First-principles data

* SiI surface species on NiSi(010) with Ni and Si in the outermost layer (axis lengths b < a < c): rev-vdW-DF2 Bader charge on the adsorbate (net) 0.10 e, ΔΦ upon adsorption (1 adsorbate per 1.16 nm²) 0.08 eV, top harmonic vibrational frequency of the adsorbed species 388 cm^-1
* AlMe2(OiPr) adsorbed on bare TiN(100), coverage 0.86 per nm², intact: r2SCAN+rVV10 Bader charge on the adsorbate (net, positive for electron loss) 0.01 e, change in work function on adsorption (ΔΦ) -0.08 eV
* Hf(N(CH3)2)3(NH3) adsorbed on Hf/N-terminated HfN(100): rev-vdW-DF2 (remark: the program warned about an electronic state) Bader charge on the adsorbate (net) -0.51 e, ΔΦ upon adsorption (1 adsorbate per 1.54 nm²) -0.80 eV, top harmonic vibrational frequency of the adsorbed species 3414 cm^-1
* PF3 on the (110) surface of molybdenum precovered with 3.4 iodine atoms per nm², surface cell area 1.75 nm²: rev-vdW-DF2 Bader charge on the adsorbate (net) -0.38 e, ΔΦ_ads 0.18 eV, top harmonic vibrational frequency of the adsorbed species 756 cm^-1
* cyclo[CH2CH2CHCHCH] adsorbed on Si-terminated C49-TiSi2(021) (axes a < c < b): rev-vdW-DF2 Bader charge on the adsorbate (net) -0.64 e, ΔΦ upon adsorption (1 adsorbate per 1.36 nm²) -0.52 eV, top harmonic vibrational frequency of the adsorbed species 3111 cm^-1
* ring-C6 adsorbed on Ru(0001), ring-C6: a ring of bare carbon atoms: rev-vdW-DF2 Bader charge on the adsorbate (net) -1.39 e, ΔΦ upon adsorption (1 adsorbate per 1.02 nm²) 0.09 eV, top harmonic vibrational frequency of the adsorbed species 1156 cm^-1
* adsorbed CHCHCCHCHC on W(110): rev-vdW-DF2 Bader charge on the adsorbate (net) -2.45 e, ΔΦ upon adsorption (1 adsorbate per 1.14 nm²) -0.52 eV, top harmonic vibrational frequency of the adsorbed species 3040 cm^-1
* adsorbed CH3CHC(O)CCHCHC on Ir(111): rev-vdW-DF2 Bader charge on the adsorbate (net) -0.77 e, ΔΦ upon adsorption (1 adsorbate per 1.03 nm²) -0.88 eV, top harmonic vibrational frequency of the adsorbed species 3039 cm^-1
* H2O/β-Si3N4(0001) adsorption system with site densities of 6.0 per nm² for OH and 6.0 per nm² for NH, not dissociated, surface concentration 0.67E14 cm-2: r2SCAN+rVV10 (remark: the surface is metastable, as it has a lower form) Bader charge on the adsorbate (net, positive for electron loss) 0.02 e, shift in the local vacuum level above the surface upon adsorption -0.59 eV
* H2S on a single free h-BN sheet, not dissociated, surface concentration 0.74E14 cm-2: r2SCAN+rVV10 Bader charge on the adsorbate (net, positive for electron loss) 0.00 e, shift in the local vacuum level above the surface upon adsorption -0.09 eV
* SiMe3(NHSiMe3) adsorbed on bare CoSi2(111), ending in a Si-Co-Si trilayer, not dissociated, surface concentration 0.91E14 cm-2: r2SCAN+rVV10 Bader charge on the adsorbate (net, positive for electron loss) -0.04 e, change in work function on adsorption (ΔΦ) -0.15 eV
* Si adatom on the Rh(211) surface with an initial Si areal density of 20.6 nm⁻², surface cell area 1.07 nm²: rev-vdW-DF2 (remark: the surface itself rearranges; the layer rearranges into a lower form than its reference; an adsorbed state may be short-lived; the layer has a lower arrangement that the search missed) Bader charge on the adsorbate (net) 0.10 e, ΔΦ_ads -0.06 eV, top harmonic vibrational frequency of the adsorbed species 281 cm^-1
* CH3C(C)O adsorbed on Ni(111): rev-vdW-DF2 Bader charge on the adsorbate (net) -0.61 e, ΔΦ upon adsorption (1 adsorbate per 0.85 nm²) -0.67 eV, top harmonic vibrational frequency of the adsorbed species 3052 cm^-1
* iPrNH2 adsorbed on α-cristobalite SiO2(101) with 4.9 single silanols per nm², not dissociated, surface concentration 0.61E14 cm-2: r2SCAN+rVV10 Bader charge on the adsorbate (net, positive for electron loss) 0.11 e, shift in the local vacuum level above the surface upon adsorption -0.36 eV
* AlHMe2 adsorbed on hydroxylated monoclinic HfO2(-111), with 2.3 terminal OH and 2.3 bridging OH per nm², coverage 0.76 per nm², intact: r2SCAN+rVV10 (remark: a bond of the surface opens) Bader charge on the adsorbate (net, positive for electron loss) 0.23 e, shift in the local vacuum level above the surface upon adsorption 0.17 eV
* OH on Al-terminated θ-CuAl2(001) with 13.7 preadsorbed O atoms per nm², surface cell area 1.46 nm²: rev-vdW-DF2 (remark: the surface itself rearranges; the layer rearranges into a lower form than its reference; the layer has a lower arrangement that the search missed; may include a further rebuilding of the surface) Bader charge on the adsorbate (net) -0.86 e, ΔΦ_ads -0.22 eV, top harmonic vibrational frequency of the adsorbed species 3712 cm^-1
* CH3CH2O adsorbed on Co(0001): rev-vdW-DF2 Bader charge on the adsorbate (net) -0.54 e, ΔΦ upon adsorption (1 adsorbate per 0.85 nm²) -0.76 eV, top harmonic vibrational frequency of the adsorbed species 3010 cm^-1
* HfCl4 adsorbed on hydroxylated monoclinic ZrO2(001) with 7.5 × 10¹⁴ bridging OH per cm², not dissociated, surface concentration 0.93E14 cm-2: r2SCAN+rVV10 Bader charge on the adsorbate (net, positive for electron loss) -0.11 e, shift in the local vacuum level above the surface upon adsorption 1.04 eV
* HfCp(NMe2)3 adsorbed on bare anatase TiO2(101), not dissociated, surface concentration 0.52E14 cm-2: r2SCAN+rVV10 (remark: the gap nearly closes, so it's sensitive to the cell and method) Bader charge on the adsorbate (net, positive for electron loss) 0.25 e, shift in the local vacuum level above the surface upon adsorption -0.57 eV
* cyclo[CH2CH2CH2CH2CH] adsorbed on Al-terminated γ-TiAl(110): rev-vdW-DF2 Bader charge on the adsorbate (net) -0.75 e, ΔΦ upon adsorption (1 adsorbate per 1.37 nm²) 0.00 eV, top harmonic vibrational frequency of the adsorbed species 2990 cm^-1
* Hf(OMe)4 adsorbed on Si(100)-(2×1), with one Cl on each dimer atom, not dissociated, surface concentration 0.85E14 cm-2: r2SCAN+rVV10 (remark: at best metastable, as a reacted form is lower in r2SCAN+rVV10) Bader charge on the adsorbate (net, positive for electron loss) 0.00 e, shift in the local vacuum level above the surface upon adsorption -0.37 eV
* (benzene)(1,3-cyclohexadiene)ruthenium adsorbed on bare θ-TaN(0001), ending in Ta, coverage 1.12 per nm², intact: r2SCAN+rVV10 (remark: the program warned about an electronic state; partly dissociated, with a bond stretched by over 18%; the surface is metastable, as it has a lower form) Bader charge on the adsorbate (net, positive for electron loss) -2.42 e, change in work function on adsorption (ΔΦ) -2.15 eV
* Al(N(CH3)2) adsorbed on Al-terminated RuAl(100): rev-vdW-DF2 Bader charge on the adsorbate (net) -0.63 e, ΔΦ upon adsorption (1 adsorbate per 1.07 nm²) 0.15 eV, top harmonic vibrational frequency of the adsorbed species 3001 cm^-1
* CH3C(CH2)CH2 adsorbate on the Al/Ir-terminated IrAl(110) facet: rev-vdW-DF2 Bader charge on the adsorbate (net) -0.24 e, ΔΦ upon adsorption (1 adsorbate per 1.02 nm²) -0.72 eV, top harmonic vibrational frequency of the adsorbed species 3062 cm^-1
* Mo((CH3)3CN) adsorbed on Mo/Si-terminated tetragonal MoSi2(110): rev-vdW-DF2 Bader charge on the adsorbate (net) -0.35 e, ΔΦ upon adsorption (1 adsorbate per 1.25 nm²) -0.82 eV, top harmonic vibrational frequency of the adsorbed species 3011 cm^-1
* Ni(CH2CHCH) on δ-Ni2Si(100), Ni-terminated, in the b < a < c axis setting: rev-vdW-DF2 Bader charge on the adsorbate (net) -0.52 e, ΔΦ upon adsorption (1 adsorbate per 1.05 nm²) -0.50 eV, top harmonic vibrational frequency of the adsorbed species 3078 cm^-1
* oxygen atom bound to the bare copper(110) surface, adsorbate density 0.93 nm^-2: r2SCAN+rVV10 Bader charge on the adsorbate (net, positive for electron loss) -1.10 e, change in work function on adsorption (ΔΦ) 0.07 eV, adsorbate magnetic moment, Hirshfeld spin analysis, magnitude 0.00 μ_B
* adsorbed HF on bare Ta(110), not dissociated, surface concentration 0.81E14 cm-2: r2SCAN+rVV10 (remark: at best metastable, as a reacted form is lower in r2SCAN+rVV10) Bader charge on the adsorbate (net, positive for electron loss) -0.18 e, change in work function on adsorption (ΔΦ) -0.05 eV
* thiophene adsorbed on bare α-MoO3(010), not dissociated, surface concentration 0.77E14 cm-2: r2SCAN+rVV10 (remark: the gap nearly closes, so it's sensitive to the cell and method) Bader charge on the adsorbate (net, positive for electron loss) 0.10 e, shift in the local vacuum level above the surface upon adsorption -0.29 eV
* O3 adsorbed on Ge(100)-(2×1), with one H on each dimer atom, coverage 0.78 per nm², intact: r2SCAN+rVV10 (remark: at best metastable, as a reacted form is lower in r2SCAN+rVV10; a bond of the surface opens) Bader charge on the adsorbate (net, positive for electron loss) -1.32 e, shift in the local vacuum level above the surface upon adsorption 0.52 eV
* NH2 adsorbed on hydroxylated wurtzite ZnO(10-10), with 3.0 terminal OH, 3.0 bridging OH and 3.0 H2O per nm², coverage 0.75 per nm², intact: r2SCAN+rVV10 Bader charge on the adsorbate (net, positive for electron loss) -0.11 e, shift in the local vacuum level above the surface upon adsorption -0.29 eV, adsorbate magnetic moment, Hirshfeld spin analysis, magnitude 0.69 μ_B
* CHF3 on H-terminated 4H-SiC(0001), all top-layer Si dangling bonds capped by H, not dissociated, surface concentration 1.02E14 cm-2: r2SCAN+rVV10 Bader charge on the adsorbate (net, positive for electron loss) -0.02 e, shift in the local vacuum level above the surface upon adsorption 0.31 eV